Calculated properties

Task: estimate the rev-vdW-DF2 result for the dissociation of adsorbed (CH3)2NNH2 to adsorbed N(CH3)2 and NH2 on the Ru(0001) surface with CH2CHCHCH2 preadsorbed at a coverage of 2.0 nm⁻² (in-plane cell area 1.02 nm²).
Answer: N-N distance in the transition state (breaking bond) 1.84 Å, magnitude of the transition state's imaginary frequency (rigid slab) 415 cm-1, net Bader charge on the adsorbate in the transition state -0.12 e and zero-point correction to the forward barrier -0.09 eV

Task: estimate the rev-vdW-DF2 result for the dissociation of adsorbed (CH3)2NNH2 to adsorbed N(CH3)2 and NH2 on the Rh(111) surface with PF3 preadsorbed at a coverage of 3.0 nm⁻² (in-plane cell area 1.01 nm²) (remark: the layer rearranges into a higher form than its reference, and a lower one may exist).
Answer: N-N distance in the transition state (breaking bond) 2.48 Å, magnitude of the transition state's imaginary frequency (rigid slab) 115 cm-1, net Bader charge on the adsorbate in the transition state -0.05 e and zero-point correction to the forward barrier -0.17 eV